DFT results

Q: What does DFT (r2SCAN) give for a Si monovacancy in zircon-type ZrSiO<sub>4</sub> (net spin moment: 2 μB for charge 0, 1 μB for charge -1) (remark: the same atoms are lower as another defect)?
A: The mass-weighted displacement ΔQ between the charge states (0/-1) is 2.67 amu^½ Å and the largest displacement of an atom between the charge states (0/-1) is 0.45 Å.

Q: What does DFT (r2SCAN) give for an O atom (bonded to 1 Ga and 3 Zn; 3.55 Å from the defect) at interstitial H (charge +1; as a hydroxyl; nearest metals Zn at 2.3 Å, Ga at 2.3 Å, Zn at 2.8 Å, Ga at 2.9 Å and Ga at 3.0 Å) in amorphous oxide with a metal composition of In:Ga:Zn = 1:3:2 (remark: not checked against measurements; a learned potential made the glass; includes a lasting rearrangement of the glass; without the cell's charged background, about 0.2 eV higher per unit of positive charge; with the core hole its sign may differ)?
A: The initial-state O 1s binding-energy shift (relative to its element's mean in the defect-free film) is 0.58 eV and the initial-state O 1s binding-energy shift (relative to the same atom without the defect) is 0.28 eV.